bare TiN(100), H2 adsorbed on a full inhibitor layer of 1,2,4-triazole (bound by triazole → C2H2N3* + ½ H2; 5.6 per nm²), 1.78 nm² cell, gas at 10 Pa
functional: transition-state theory on rev-vdW-DF2//r²SCAN+rVV10
remark: r2SCAN+rVV10 missed its lab check on layers' densities and losses
log10 θeq of the intact molecule at 250 °C, neglecting reactions: -7.8